Computed values

When Bi3HfNbO9 (P2_1) is calculated with r2SCAN meta-GGA, the elastic constant (C11) is 162 GPa, the elastic constant (C12) is 27.9 GPa, the elastic constant (C13) is 48.8 GPa, the elastic constant (C22) is 149 GPa, the elastic constant (C23) is 33.9 GPa and the elastic constant (C33) is 111 GPa. When Y2Sc (C2/m) is calculated with r2SCAN meta-GGA, the elastic constant (C11) is 83.1 GPa, the elastic constant (C12) is 21.5 GPa, the elastic constant (C13) is 23.7 GPa, the elastic constant (C22) is 88.9 GPa, the elastic constant (C23) is 30.1 GPa and the elastic constant (C33) is 85.5 GPa. We ran r2SCAN meta-GGA on SrLaZn10 (Pmmm) and found that its elastic constant (C11) is 154 GPa, its elastic constant (C12) is 43.2 GPa, its elastic constant (C13) is 43.8 GPa, its elastic constant (C22) is 107 GPa, its elastic constant (C23) is 54.4 GPa and its elastic constant (C33) is 110 GPa. We ran r2SCAN meta-GGA on ZrAl2Si (I-4m2) and found that its elastic constant (C11) is 218 GPa, its elastic constant (C12) is 88.5 GPa, its elastic constant (C13) is 46.9 GPa, its elastic constant (C33) is 250 GPa, its elastic constant (C44) is 86.4 GPa and its elastic constant (C66) is 124 GPa. When La2C2Te (C2/c) is calculated with r2SCAN meta-GGA, the elastic constant (C11) is 112 GPa, the elastic constant (C12) is 53.0 GPa, the elastic constant (C13) is 45.1 GPa, the elastic constant (C22) is 89.6 GPa, the elastic constant (C23) is 50.1 GPa and the elastic constant (C33) is 102 GPa. We ran r2SCAN meta-GGA on Y3IrSi3 (C2/m) and found that its elastic constant (C44) is 86.1 GPa, its elastic constant (C55) is 60.7 GPa, its elastic constant (C66) is 83.8 GPa, its elastic constant (C15) is -6.4 GPa, its elastic constant (C25) is -0.8 GPa and its elastic constant (C35) is 3.9 GPa. When LaMgAu4In2 (R-3m) is calculated with r2SCAN meta-GGA, the elastic constant (C11) is 143 GPa, the elastic constant (C12) is 73.8 GPa, the elastic constant (C13) is 65.6 GPa, the elastic constant (C33) is 87.0 GPa, the elastic constant (C44) is 27.1 GPa and the elastic constant (C14) is -14.6 GPa. When La4PN2 (Cmcm) is calculated with r2SCAN meta-GGA, the elastic constant (C11) is 140 GPa, the elastic constant (C12) is 52.3 GPa, the elastic constant (C13) is 48.9 GPa, the elastic constant (C22) is 129 GPa, the elastic constant (C23) is 63.1 GPa and the elastic constant (C33) is 116 GPa. When Ta2S3 (P2_1/m) is calculated with r2SCAN meta-GGA, the elastic constant (C44) is 66.3 GPa, the elastic constant (C55) is 68.2 GPa, the elastic constant (C66) is 45.5 GPa, the elastic constant (C15) is 10.3 GPa, the elastic constant (C25) is 15.5 GPa and the elastic constant (C35) is 21.0 GPa. We ran r2SCAN meta-GGA on ScPd4Sn (C2/m) and found that its elastic constant (C46) is -10.1 GPa. We ran r2SCAN+rVV10 on Ba6BiSe4 (Cmcm) and found that its elastic constant (C11) is 60.8 GPa, its elastic constant (C12) is 25.2 GPa, its elastic constant (C13) is 18.5 GPa, its elastic constant (C22) is 46.7 GPa, its elastic constant (C23) is 22.6 GPa and its elastic constant (C33) is 53.4 GPa. When CoRu2O6 (Cmmm) is calculated with r2SCAN+U, the elastic constant (C44) is 113 GPa, the elastic constant (C55) is 107 GPa and the elastic constant (C66) is 33.1 GPa. We ran r2SCAN meta-GGA on LiRhAl2 (Fm-3m) and found that its elastic constant (C11) is 173 GPa, its elastic constant (C12) is 109 GPa and its elastic constant (C44) is 106 GPa. When Rb2GeF6 (P63mc) is calculated with r2SCAN meta-GGA, the elastic constant (C11) is 44.5 GPa, the elastic constant (C12) is 18.4 GPa, the elastic constant (C13) is 16.7 GPa, the elastic constant (C33) is 37.4 GPa and the elastic constant (C44) is 12.0 GPa. When MgTi2O4 (P1) is calculated with r2SCAN+U, the elastic constant (C45) is 0.4 GPa, the elastic constant (C46) is -0.1 GPa and the elastic constant (C56) is -3.3 GPa. When GdCdGa (P-62m) is calculated with r2SCAN meta-GGA, the elastic constant (C11) is 131 GPa, the elastic constant (C12) is 36.0 GPa, the elastic constant (C13) is 47.8 GPa, the elastic constant (C33) is 123 GPa and the elastic constant (C44) is 63.1 GPa. We ran r2SCAN+rVV10 on In2Sn3Bi2 (Pnnm) (remark: elastically unstable) and found that its elastic constant (C44) is -7.8 GPa, its elastic constant (C55) is 3.1 GPa and its elastic constant (C66) is 3.7 GPa. When CaPtSi2 (Cmcm) is calculated with r2SCAN meta-GGA, the elastic constant (C11) is 146 GPa, the elastic constant (C12) is 75.5 GPa, the elastic constant (C13) is 61.4 GPa, the elastic constant (C22) is 192 GPa, the elastic constant (C23) is 107 GPa and the elastic constant (C33) is 161 GPa. We ran r2SCAN meta-GGA on ZrTi2N4 (Cmcm) and found that its elastic constant (C44) is 174 GPa, its elastic constant (C55) is 132 GPa and its elastic constant (C66) is 181 GPa. When Sc4Mg3Cu (P4/mmm) is calculated with r2SCAN meta-GGA, the elastic constant (C11) is 103 GPa, the elastic constant (C12) is 25.1 GPa, the elastic constant (C13) is 48.5 GPa, the elastic constant (C33) is 62.3 GPa, the elastic constant (C44) is 54.5 GPa and the elastic constant (C66) is 25.5 GPa. We ran r2SCAN meta-GGA on Zr3TiCo3 (C2/m) and found that its elastic constant (C46) is 0.7 GPa. We ran r2SCAN meta-GGA on YPd2Zn2 (P2_1/m) and found that its elastic constant (C44) is 26.0 GPa, its elastic constant (C55) is 23.0 GPa, its elastic constant (C66) is 19.3 GPa, its elastic constant (C15) is -4.2 GPa, its elastic constant (C25) is 13.2 GPa and its elastic constant (C35) is -10.2 GPa. When Mg2Fe3Sn (R-3m) is calculated with r2SCAN meta-GGA, the elastic constant (C11) is 157 GPa, the elastic constant (C12) is 53.4 GPa, the elastic constant (C13) is 54.1 GPa, the elastic constant (C33) is 173 GPa, the elastic constant (C44) is 52.1 GPa and the elastic constant (C14) is 7.8 GPa. When Pd3Tl2Se2 (R-3m) is calculated with r2SCAN meta-GGA, the elastic constant (C11) is 87.9 GPa, the elastic constant (C12) is 55.9 GPa, the elastic constant (C13) is 35.8 GPa, the elastic constant (C33) is 67.2 GPa, the elastic constant (C44) is 19.9 GPa and the elastic constant (C14) is -3.4 GPa.